DFT results

1. AuPd5Sc6 [Cmmm]: r²SCAN formation energy -0.90 eV per atom